Calculated properties

vapor-phase elimination of atomic Cl from NbCl5(PH3) to give NbCl4(PH3) by B2GP-PLYP-D3(BJ)//ωB97X-D3(BJ) (remark: not checked against measurements) → bond dissociation energy D_0 3.06 eV
vapor-phase elimination of atomic Br from SiFClBr2 to give SiFClBr by r²SCAN-D4//ωB97X-D3(BJ) (remark: not checked against measurements) → bond dissociation energy D_0 3.89 eV
removal of CO from gaseous Ru(CO)4(PF3) to leave Ru(CO)3(PF3) by r²SCAN-D4//ωB97X-D3(BJ) (remark: not checked against measurements) → bond dissociation energy D_0 1.63 eV
vapor-phase elimination of atomic I from WI6 to give WI5 by ωB97M-V//ωB97X-D3(BJ) (remark: not checked against measurements; far from the other functionals; the neutral has a lower form) → bond dissociation energy D_0 0.19 eV
the gas-phase dissociation InMe3(NH3) → InMe3 + NH3 by r²SCAN-D4//ωB97X-D3(BJ) (remark: not checked against measurements) → bond dissociation energy D_0 0.65 eV
vapor-phase elimination of atomic I from SbI3 to give SbI2 by PBE0-D3(BJ)//ωB97X-D3(BJ) (remark: not checked against measurements) → bond dissociation energy D_0 2.10 eV
the gas-phase dissociation Pd(allyl)H → PdH + allyl by B2GP-PLYP-D3(BJ)//ωB97X-D3(BJ) (remark: not checked against measurements) → bond dissociation energy D_0 2.37 eV
the gas-phase dissociation Hf(CH2Ph)Cl3 → HfCl3 + CH2Ph by B2GP-PLYP-D3(BJ)//ωB97X-D3(BJ) (remark: not checked against measurements; spin-contaminated) → bond dissociation energy D_0 3.27 eV
removal of SH from gaseous WCl5(SH) to leave WCl5 by ωB97M-V//ωB97X-D3(BJ) (remark: not checked against measurements; far from the other functionals) → bond dissociation energy D_0 1.12 eV
the gas-phase dissociation GeH(OH)2 → Ge(OH)2 + H by CCSD(T)//ωB97X-D3(BJ) (remark: not checked against measurements) → bond dissociation energy D_0 1.06 eV
vapor-phase elimination of atomic O from MnOF to give MnF by B2GP-PLYP-D3(BJ)//ωB97X-D3(BJ) (remark: not checked against measurements) → bond dissociation energy D_0 3.78 eV
removal of PH3 from gaseous ScCl3(PH3) to leave ScCl3 by r²SCAN-D4//ωB97X-D3(BJ) (remark: not checked against measurements) → bond dissociation energy D_0 0.91 eV
vapor-phase elimination of atomic Cl from MoO2ClI to give MoO2I by CCSD(T)//ωB97X-D3(BJ) (remark: not checked against measurements; some of this molecule's thresholds have a large triples correction) → bond dissociation energy D_0 4.20 eV
the gas-phase dissociation N2O → NO + N, parent molecule: nitrous oxide by ωB97M-V//ωB97X-D3(BJ) (remark: not checked against measurements) → bond dissociation energy D_0 4.88 eV
the gas-phase dissociation FeS2 → FeS + S by B2GP-PLYP-D3(BJ)//ωB97X-D3(BJ) (remark: not checked against measurements; a ground state's spin is unsure) → bond dissociation energy D_0 2.81 eV
the gas-phase dissociation Fe(CO) → Fe + CO by r²SCAN-D4//ωB97X-D3(BJ) (remark: not checked against measurements; a ground state's spin is unsure; the neutral has a lower form) → bond dissociation energy D_0 1.16 eV
vapor-phase elimination of atomic Cl from SiCl3(NSi2H6) to give SiCl2(NSi2H6) by CCSD(T)//ωB97X-D3(BJ) (remark: not checked against measurements) → bond dissociation energy D_0 4.78 eV
the gas-phase dissociation ZrF2(OH)2 → ZrF2(OH) + OH by CCSD(T)//ωB97X-D3(BJ) (remark: not checked against measurements) → bond dissociation energy D_0 5.54 eV
gas-phase dissociation InCl2(OMe) → InCl(OMe) + Cl by B2GP-PLYP-D3(BJ)//ωB97X-D3(BJ) (remark: not checked against measurements) → bond dissociation energy D_0 3.64 eV
Ga + PH3 dissociation channel of the isolated Ga(PH3) molecule by B2GP-PLYP-D3(BJ)//ωB97X-D3(BJ) (remark: not checked against measurements) → bond dissociation energy D_0 0.25 eV
Se + OH dissociation channel of the isolated Se(OH) molecule by CCSD(T)//ωB97X-D3(BJ) (remark: not checked against measurements) → bond dissociation energy D_0 2.77 eV
the gas-phase dissociation W(O)H2 → W(O)H + H by r²SCAN-D4//ωB97X-D3(BJ) (remark: not checked against measurements) → bond dissociation energy D_0 3.28 eV
the gas-phase dissociation InMe2Cl → InMeCl + CH3 by r²SCAN-D4//ωB97X-D3(BJ) (remark: not checked against measurements) → bond dissociation energy D_0 2.37 eV
the gas-phase dissociation InH(OtBu) → In(OtBu) + H by r²SCAN-D4//ωB97X-D3(BJ) (remark: not checked against measurements) → bond dissociation energy D_0 1.04 eV